First-principles data

Task: estimate the LC-ωPBE-D3(BJ)/SMD//B3LYP-D4 result for the aqueous oxidation of the Si-Si bond of Si(BH3⁻)(SiH3)(OH)-SiH3 (a cluster model of silicon with boron) by peracetic acid (3 further explicit waters, etchant at 1 mol/L, one-step oxidation) (remark: this method missed its lab check; the change with temperature is unreliable).
Answer: log10 of the Eyring rate constant per bond (s⁻¹) at 80 °C and 1 M etchant -8.1

Q: What does PBE0-D3(BJ)/SMD//B3LYP-D4 give for HF-mediated Si–Ge bond hydrolysis in Si(GeH₃)(OH)₂–GeH₃ (SiGe cluster model) in water (adduct-free direct pathway, 1 M etchant, 3 added explicit waters) (remark: this method missed its lab check; the change with temperature is unreliable; ωB97M-V's barriers for Ge and SiGe are far above those from measured etch rates)?
A: The log10 of the Eyring rate constant per bond (s⁻¹) at 80 °C and 1 M etchant is -0.9.

Q: What does LC-ωPBE-D3(BJ)/SMD//B3LYP-D4 give for the aqueous cleavage of the Si-N bond of Si(NH2)2F-NHSiH3 (a cluster model of silicon nitride) by NH2OH (by its O) (microsolvated by 3 extra waters, 1 mol/L etchant, associative route) (remark: this method missed its lab check; the change with temperature is unreliable; probably overstates the barrier, as another protonated group would leave first; ωB97M-V's Si-N barriers are far below those from measured etch rates)?
A: The log10 of the Eyring rate constant per bond (s⁻¹) at 80 °C and 1 M etchant is 4.3.

Task: estimate the ωB97M-V/C-PCM//B3LYP-D4 result for the aqueous cleavage of the Ge-Si bond of Ge(SiH3)2F-SiH3 (a cluster model of SiGe) by HF (3 further explicit waters, etchant at 1 mol/L, associative path) (remark: this method missed its lab check; the change with temperature is unreliable; ωB97M-V's barriers for Ge and SiGe are far above those from measured etch rates).
Answer: log10 of the Eyring rate constant per bond (s⁻¹) at 80 °C and 1 M etchant -13.0

Task: estimate the ωB97M-V/C-PCM//B3LYP-D4 result for the aqueous-phase hydrolysis of the Si-O linkage by H₃O⁺ in the Si(OSiH₃)₂(OH)-OSiH₃ cluster representing SiO₂ (microsolvated by 3 extra waters, 1 mol/L etchant, associative route) (remark: this method missed its lab check; the change with temperature is unreliable; probably too high, as the hydronium must stay beside the bond).
Answer: log10 of the Eyring rate constant per bond (s⁻¹) at 80 °C and 1 M etchant -2.9 and log10 of the Eyring rate constant per bond (s⁻¹) at 160 °C and 1 M etchant -2.0

Q: What does ωB97M-V/C-PCM//B3LYP-D4 give for the aqueous-phase hydrolysis of the Ga-P linkage by H₃O⁺ in the Ga(OH)₂(H₂O)-PH₂ cluster representing GaP (1 further explicit water, etchant at 1 mol/L, hydrolysis) (remark: this method missed its lab check; the change with temperature is unreliable; the metal has fewer neighbors than in many solids, so may react far more easily than its film; the metal may hold too few waters; with so few waters the separated reactants lie too high, so the etchant seems too reactive; ωB97M-V's barriers on metals are below measured ones)?
A: The log10 of the Eyring rate constant per bond (s⁻¹) at 80 °C and 1 M etchant is 2.8 and the log10 of the Eyring rate constant per bond (s⁻¹) at 160 °C and 1 M etchant is 4.8.

Q: What does DLPNO-CCSD(T)/CBS//B3LYP-D4 plus ωB97M-V/SMD solvation give for the cleavage of the Si–Ge bond by aqueous OH⁻ in the SiH₂F-GeH₃ cluster model of SiGe (microsolvated by 3 extra waters, 1 mol/L etchant, associative route) (remark: this method missed its lab check; the change with temperature is unreliable; rough, as its top isn't a saddle; ωB97M-V's barriers for Ge and SiGe are far above those from measured etch rates)?
A: The log10 of the Eyring rate constant per bond (s⁻¹) at 80 °C and 1 M etchant is 6.3.

Task: estimate the DLPNO-CCSD(T)/CBS//B3LYP-D4 plus ωB97M-V/SMD solvation result for the aqueous cleavage of the Si-B bond of SiH2(OH)-BH3⁻ (a cluster model of boron-doped silicon) by F⁻ (adduct-free direct pathway, 1 M etchant, 3 added explicit waters) (remark: this method missed its lab check; the change with temperature is unreliable; continuum solvation is poor at so high a charge).
Answer: log10 of the Eyring rate constant per bond (s⁻¹) at 80 °C and 1 M etchant -12.8

Q: What does ωB97M-V/C-PCM//B3LYP-D4 give for the aqueous VO(OH)₂-OVO(OH)₂ + HF reaction (V–O cleavage, V₂O₅ cluster model) (extra explicit waters: 3, etchant: 1 M, path: new group binds to the metal first) (remark: this method missed its lab check; the change with temperature is unreliable; the metal has fewer neighbors than in many solids, so may react far more easily than its film; the metal may hold too few waters; ωB97M-V's barriers on metals are below measured ones; forms with a further bridge, which can be much lower, were left out)?
A: The log10 of the Eyring rate constant per bond (s⁻¹) at 80 °C and 1 M etchant is 0.2.

Q: What does LC-ωPBE-D3(BJ)/SMD//B3LYP-D4 give for the reaction in which Br₂ in water oxidizes the indium–nitrogen bond of the InN model cluster In(OH)₂(H₂O)-NH₂ (reactants plus 3 explicit H2O, etchant conc. 1 M, multistep oxidative route) (remark: this method missed its lab check; the change with temperature is unreliable; rough, as its top isn't a saddle; the metal has fewer neighbors than in many solids, so may react far more easily than its film; the metal may hold too few waters; ωB97M-V's barriers on metals are below measured ones)?
A: The log10 of the Eyring rate constant per bond (s⁻¹) at 80 °C and 1 M etchant is 0.8.

Q: What does r2SCAN-D4/SMD//B3LYP-D4 give for the aqueous cleavage of the Ge-Si bond of GeH(OH)2-SiH3 (a cluster model of SiGe) by OH⁻ (3 further explicit waters, etchant at 1 mol/L, associative path) (remark: this method missed its lab check; the change with temperature is unreliable; ωB97M-V's barriers for Ge and SiGe are far above those from measured etch rates)?
A: The log10 of the Eyring rate constant per bond (s⁻¹) at 80 °C and 1 M etchant is -0.4.

Task: estimate the DLPNO-CCSD(T)/CBS//B3LYP-D4 plus ωB97M-V/SMD solvation result for Ge–Ge bond rupture on H₂O attack in aqueous medium (germanium represented by the cluster GeH₂(GeH₃)–GeH₃) (microsolvated by 3 additional waters, in pure water, direct adduct-free channel) (remark: this method missed its lab check; the change with temperature is unreliable; rough, as its top isn't a saddle; ωB97M-V's barriers for Ge and SiGe are far above those from measured etch rates).
Answer: decadic logarithm of the Eyring–Polanyi rate per bond in s⁻¹ at 80 °C in neat water -15.5 and decadic logarithm of the Eyring–Polanyi rate per bond in s⁻¹ at 160 °C in neat water -11.5

Task: estimate the r2SCAN-D4/SMD//B3LYP-D4 result for the aqueous cleavage of the Si-N bond of SiF3-NHSiH3 (a cluster model of silicon nitride) by acid hydrolysis with H3O⁺ (3 further explicit waters, etchant at 1 mol/L, associative path) (remark: this method missed its lab check; the change with temperature is unreliable; probably too high, as the hydronium must stay beside the bond; ωB97M-V's Si-N barriers are far below those from measured etch rates).
Answer: log10 of the Eyring rate constant per bond (s⁻¹) at 80 °C and 1 M etchant 4.0 and log10 of the Eyring rate constant per bond (s⁻¹) at 160 °C and 1 M etchant 3.7

Task: estimate the r2SCAN-D4/SMD//B3LYP-D4 result for the aqueous cleavage of the In-O bond of In(OH)2(H2O)-OIn(OH)2(H2O) (a cluster model of In2O3) by HF with H3O⁺ (3 further explicit waters, etchant at 1 mol/L, its parts already together, a path on which the metal first binds the new group) (remark: this method missed its lab check; the change with temperature is unreliable; the metal has fewer neighbors than in many solids, so may react far more easily than its film; the metal may hold too few waters; ωB97M-V's barriers on metals are below measured ones; forms with a further bridge, which can be much lower, were left out).
Answer: log10 of the Eyring rate constant per bond (s⁻¹) at 80 °C and 1 M preassociated etchant 3.3

Q: What does r2SCAN-D4/SMD//B3LYP-D4 give for the H₃PO₄-facilitated reaction of water with Si(OH)₃-F that breaks the Si–F bond in aqueous solution (microsolvated by 3 extra waters, 1 mol/L etchant, associative route) (remark: this method missed its lab check; the change with temperature is unreliable)?
A: The log10 of the Eyring rate constant per bond (s⁻¹) at 80 °C and 1 M etchant is 1.4 and the log10 of the Eyring rate constant per bond (s⁻¹) at 160 °C and 1 M etchant is 1.5.

Q: What does PBE0-D3(BJ)/SMD//B3LYP-D4 give for the aqueous cleavage of the Si-N bond of Si(NH2)3-N(SiH3)2 (a cluster model of silicon nitride) by H3PO4 (3 further explicit waters, etchant at 1 mol/L, associative path) (remark: this method missed its lab check; the change with temperature is unreliable; probably overstates the barrier, as another protonated group would leave first; ωB97M-V's Si-N barriers are far below those from measured etch rates)?
A: The log10 of the Eyring rate constant per bond (s⁻¹) at 80 °C and 1 M etchant is 3.2 and the log10 of the Eyring rate constant per bond (s⁻¹) at 160 °C and 1 M etchant is 4.8.

Task: estimate the LC-ωPBE-D3(BJ)/SMD//B3LYP-D4 result for the Si–N bond-breaking reaction between OH⁻ and a cluster mimicking silicon nitride (Si(NHSiH₃)₃-NH₂) under aqueous conditions (microsolvated by 3 extra waters, 1 mol/L etchant, associative route) (remark: this method missed its lab check; the change with temperature is unreliable; ωB97M-V's Si-N barriers are far below those from measured etch rates).
Answer: log10 of the Eyring rate constant per bond (s⁻¹) at 80 °C and 1 M etchant 2.3

Q: What does ωB97M-V/C-PCM//B3LYP-D4 give for the aqueous cleavage of the Si-H bond of Si(GeH3)2F-H (a cluster model of SiGe) by F⁻ (3 further explicit waters, etchant at 1 mol/L, associative path) (remark: this method missed its lab check; the change with temperature is unreliable)?
A: The log10 of the Eyring rate constant per bond (s⁻¹) at 80 °C and 1 M etchant is -2.6.

Q: What does LC-ωPBE-D3(BJ)/SMD//B3LYP-D4 give for the aqueous cleavage of the Si-O bond of Si(C3H7)(OH)2-OSiH3 (a cluster model of a low-k film or a silane's monolayer) by water (associative mechanism, in pure water, 3 extra water molecules treated explicitly) (remark: this method missed its lab check; the change with temperature is unreliable)?
A: The decadic logarithm of the Eyring–Polanyi rate per bond in s⁻¹ at 80 °C in neat water is -5.4 and the decadic logarithm of the Eyring–Polanyi rate per bond in s⁻¹ at 160 °C in neat water is -3.9.

Q: What does r2SCAN-D4/SMD//B3LYP-D4 give for the aqueous cleavage of the Ge-Ge bond of Ge(OH)3-GeH3 (a cluster model of germanium) by OH⁻ (3 further explicit waters, etchant at 1 mol/L, associative path) (remark: this method missed its lab check; the change with temperature is unreliable; ωB97M-V's barriers for Ge and SiGe are far above those from measured etch rates)?
A: The log10 of the Eyring rate constant per bond (s⁻¹) at 80 °C and 1 M etchant is 2.2.

Task: estimate the ωB97M-V/C-PCM//B3LYP-D4 result for the aqueous cleavage of the Ga-As bond of Ga(OH)2(H2O)-AsH2 (a cluster model of GaAs) by OH⁻ (1 further explicit water, etchant at 1 mol/L, hydrolysis) (remark: this method missed its lab check; the change with temperature is unreliable; the metal has fewer neighbors than in many solids, so may react far more easily than its film; the metal may hold too few waters; with so few waters the separated reactants lie too high, so the etchant seems too reactive; ωB97M-V's barriers on metals are below measured ones).
Answer: log10 of the Eyring rate constant per bond (s⁻¹) at 80 °C and 1 M etchant 0.0

Task: estimate the r2SCAN-D4/SMD//B3LYP-D4 result for the aqueous cleavage of the Ti-O bond of Ti(OH)3-OSi(OH)3 (a cluster model of a silicate of Ti) by acid hydrolysis with H3O⁺ (3 extra explicit H2O, [etchant] = 1 M, hydrolysis pathway) (remark: this method missed its lab check; the change with temperature is unreliable; the metal has fewer neighbors than in many solids, so may react far more easily than its film; the metal may hold too few waters; ωB97M-V's barriers on metals are below measured ones; forms with a further bridge, which can be much lower, were left out).
Answer: log10 of the Eyring rate constant per bond (s⁻¹) at 80 °C and 1 M etchant 6.6 and log10 of the Eyring rate constant per bond (s⁻¹) at 160 °C and 1 M etchant 5.7

Q: What does r2SCAN-D4/SMD//B3LYP-D4 give for the oxidation of the Ge–Ge bond in the germanium cluster model GeH₂(GeH₃)–GeH₃ by HO₂⁻ in aqueous solution (oxidation by a one-step mechanism, 1 mol dm⁻³ etchant, 3 explicit water molecules added) (remark: this method missed its lab check; the change with temperature is unreliable; ωB97M-V's barriers for Ge and SiGe are far above those from measured etch rates)?
A: The log10 of the Eyring rate constant per bond (s⁻¹) at 80 °C and 1 M etchant is -0.4.

Task: estimate the LC-ωPBE-D3(BJ)/SMD//B3LYP-D4 result for the reaction in which H₂O₂ in water oxidizes the germanium–silicon bond of the SiGe model cluster Ge(GeH₃)(SiH₃)(OH)-SiH₃ (reactants plus 3 explicit H2O, etchant conc. 1 M, multistep oxidative route) (remark: this method missed its lab check; the change with temperature is unreliable; ωB97M-V's barriers for Ge and SiGe are far above those from measured etch rates).
Answer: log10 of the Eyring rate constant per bond (s⁻¹) at 80 °C and 1 M etchant -5.6